First-principles data

Within r2SCAN+rVV10, KNa2As (Fm-3m) is found to have an incompressibility of 25 GPa.
ZnCoAlO4 (P4122) was studied in r2SCAN+U, where its incompressibility equals 220 GPa.
Within r²SCAN, K5Co8S10 (P1) is found to have an incompressibility of 35 GPa.
Within r²SCAN, dititanium monoxide (Ti2O) (Pbcn) is found to have an incompressibility of 199 GPa.
ordered Ga2Sn0.5Ge0.5Te (I-42m) was studied in r2SCAN+rVV10, where its incompressibility equals 51 GPa.
Within r²SCAN, ZnBiAs (P41212) is found to have an incompressibility of 45 GPa.
LaTh3Te4 (P4/mmm) was studied in r2SCAN+rVV10, where its incompressibility equals 79 GPa.
ThMn3CoP12 (R-3) was studied in r²SCAN, where its incompressibility equals 155 GPa.
Within r²SCAN, V4Mn3Al (R3m) (no spin) is found to have an incompressibility of 225 GPa.
WFeB (Pnma) was studied in r²SCAN, where its incompressibility equals 287 GPa.
CsAu4Ga4 (I4/m) was studied in r²SCAN, where its incompressibility equals 68 GPa.
Within r²SCAN, MgSn2Sb3 (Immm) is found to have an incompressibility of 54 GPa.